Simulation summary

With r²SCAN+U, we obtain for Mg4W3O12(O2) (C2/c) an energy of a vacancy of O in a face of 4.34 eV.